Calculated properties

Si(100)-(2×1):OH,H with one OH and one H per dimer and the OH groups aligned along one side of the row, reaction O-H* + O-Si(SiCl3)Cl2* → (O)2Si(SiCl3)Cl* + HCl (later ligand exchange; following O-H* + Si2Cl6 → O-Si(SiCl3)Cl2* + HCl; the grafted Si is bonded to one O of the surface; SiCl3 = trichlorosilyl), in-plane supercell area 1.18 nm²; transition-state theory on r2SCAN+rVV10 (remark: this method missed its lab check on barriers; may be largely strain); decadic logarithm of the kinetic constant for passing over the barrier, k in s⁻¹, at 100 °C: -3.1; decadic logarithm of the kinetic constant for passing over the barrier, k in s⁻¹, at 200 °C: -0.1; decadic logarithm of the kinetic constant for passing over the barrier, k in s⁻¹, at 300 °C: 1.9; decadic logarithm of the kinetic constant for passing over the barrier, k in s⁻¹, at 400 °C: 3.3
amorphous sp²-bonded BN, one HCl molecule, at one cell's lowest site, centred 2.8 Å from the nearest atom of the undisturbed glass, closest contact H to N 2.34 Å; r2SCAN on r2SCAN+rVV10 geometries (remark: not checked against measurements; the glass is a bond-switching model; for the intact gas, which may also react with the glass); ΔE_sol (free gas → dissolved state, negative if exothermic): 0.15 eV
reaction MoH2Cp2* + H* → MoHCp2* + H2* on Mo(110) precovered with 11.4 H per nm², slab cell with a surface area of 1.75 nm²; harmonic transition-state theory on optB88-vdW//rev-vdW-DF2 (remark: the same calculation in rev-vdW-DF2 missed its lab check on clean surfaces' barriers; an adsorbed state may be short-lived; the barrier may be far too high, as the path may not begin at the reactant's lowest pose; may be too fast, as any rise to the separated fragments isn't counted); lg(kf/s⁻¹) at 200 °C, site-normalised, unit coverages: -17.8; lg(kf/s⁻¹) at 300 °C, site-normalised, unit coverages: -12.3; lg(kf/s⁻¹) at 400 °C, site-normalised, unit coverages: -8.4
a free-standing (112) film of 3 cation layers cut from tetragonal (P42/nmc) Hf0.5Zr0.5O2, indexed on a 3.6 × 3.6 × 5.2 Å cell, Hf and Zr in alternate planes, bare, held to its symmetry; r2SCAN on r2SCAN+rVV10 geometries (remark: not checked against measurements; keeps its phase only while its symmetry is held); surface energy σ (mean of both faces): 1.89 J m-2; E − E(bulk monoclinic P21/c): 1554.4 meV per cation; absolute electrostatic potential energy difference between the vacuum regions on either side of the slab: 0.00 eV
reaction Ti(N(CH3)2)2(Cp)* → Ti(N(CH3)2)(Cp)* + N(CH3)2* on Si-terminated TiSi(210) (axes b < c < a); r2SCAN+rVV10//rev-vdW-DF2 (remark: this method puts whole depositions too far uphill); energy of reaction with all species adsorbed separately: -0.10 eV
reaction EtCpH* → (EtCp)* + H* on Si-terminated NiSi2(111), EtCpH: 1-ethylcyclopentadiene; optB88-vdW//rev-vdW-DF2 (remark: not checked against measurements); energy of reaction with all species adsorbed separately: 0.15 eV
amorphous InGaZnO₄ cooled from the melt at 3 K/ps, O atom (bonded to 1 In, 1 Ga and 1 Zn; 2.67 Å from the defect) at interstitial H (charge +1; as a hydroxyl; nearest metals Zn at 2.3 Å, Ga at 2.4 Å, In at 2.5 Å, In at 2.8 Å and Zn at 3.0 Å); r2SCAN meta-GGA (remark: not checked against measurements; a learned potential made the glass; includes a lasting rearrangement of the glass; without the cell's charged background, about 0.2 eV higher per unit of positive charge; with the core hole its sign may differ); ΔEB(O 1s, initial state) with respect to the pristine-film O average: -0.03 eV; O 1s binding energy shift in the initial-state approximation, relative to the same atom without the defect: 0.18 eV
the reaction H2* + Cl* → HCl* + H* on Al/Rh-terminated RhAl(110); optB88-vdW//rev-vdW-DF2 (remark: not checked against measurements); energy of reaction with all species adsorbed separately: 1.00 eV
an isolated pair of neutral V and Pb atoms, lowest electronic state found, the interaction energy over the bare nuclei's repulsion; scalar-relativistic r2SCAN (remark: not checked against measurements; r2SCAN's free V atom has a configuration that isn't the lowest in CCSD(T); lacks spin-orbit coupling, which matters here); screening function Φ(R = 1 Å): 0.00700; screening function Φ(R = 1.1 Å): 0.00515; screening function Φ(R = 1.2 Å): 0.00378; screening function Φ(R = 1.3 Å): 0.00272; screening function Φ(R = 1.4 Å): 0.00193; screening function Φ(R = 1.5 Å): 0.00136
gas-phase dissociation Ru(CO)3(CNMe) → Ru(CO)3 + CNMe, CNMe: methyl isocyanide; PBE0-D3(BJ)//ωB97X-D3(BJ) (remark: not checked against measurements); bond strength (BDE, 0 K): 2.09 eV
amorphous In-Ga-Zn-O (In:Ga:Zn = 5:1:6), In atom (neighbours O at 2.09, 2.12 and 2.13 Å; nearest metal Zn at 2.94 Å; 2.29 Å from the defect) with the most spin in its sphere at an O vacancy holding one H (charge 0; as H on metal; the missing O was bonded to 2 In and 2 Zn; nearest metals Zn at 1.9 Å, Zn at 2.1 Å, In at 2.1 Å, In at 2.3 Å and In at 3.7 Å); HSE06 on r2SCAN geometries (remark: not checked against measurements; a learned potential made the glass; this method's Ga and In couplings were 30 to 70% too small in two measured radicals; the isotropic part lacks core polarization; this form is never the stable one in HSE06); ¹¹⁵In Fermi contact hyperfine coupling: 1974 MHz; ¹¹⁵In HFCC (smallest-magnitude principal component): 1904 MHz; intermediate-magnitude principal value of the ¹¹⁵In hyperfine tensor: 1911 MHz; A_max(¹¹⁵In) (hyperfine principal value of largest magnitude): 2106 MHz
As-doped 2H-WSe₂ (P63/mmc) with 1.56% of Se sites substituted (5.0×10²⁰ cm⁻³), neutral dopants periodically arranged in the layered bulk, cell fixed to the undoped r2SCAN+rVV10 one, spin-orbit interaction omitted; LAK on r2SCAN+rVV10 geometries (remark: not checked against measurements); impurity scattering potential for holes (rms matrix element times cell volume) at q = 0.95 Å⁻¹ and 0.27 eV from the valence band edge: 9 eV Å³
amorphous In-Ga-Zn-O (In:Ga:Zn = 3:1:1); r2SCAN meta-GGA (remark: a learned potential made the glass; not checked against measurements); mean conduction-band effective mass: 0.213 m0
C₂H₆ adsorbed at the Ni-terminated (100) face of δ-Ni₂Si, with axes b < a < c; optB88-vdW//rev-vdW-DF2 (remark: the same calculation in rev-vdW-DF2 missed its lab check on binding energies); harmonic free energy of adsorption at 10 Pa and 200 °C: 0.62 eV; harmonic free energy of adsorption at 10 Pa and 300 °C: 0.83 eV; harmonic free energy of adsorption at 10 Pa and 400 °C: 1.03 eV
an extra In atom in amorphous Al3O3N, charge +1, Fermi level at mid-gap, mean over cells' lowest sites; r2SCAN meta-GGA (remark: not checked against measurements; a learned potential made the glass); solution energy with respect to elemental bulk In: 1.77 eV; formation energy with μ_In set to the energy of an isolated In atom: -0.63 eV
clean monoclinic WO₃(001), ordered monolayer of the thiol C11H24OS (R-SH → RS* + H*, R = 11-hydroxyundecyl, H* on a surface anion), coverage 3.69 molecules nm⁻², 2 per surface cell; rev-vdW-DF2 (remark: protons moved, so the layer isn't quite the equation's product); number of tail bonds in the gauche conformation: 0 per cell; mean number of surface anchoring bonds: 1 per molecule; mean S_ads–W_surf bond length: 2.88 Å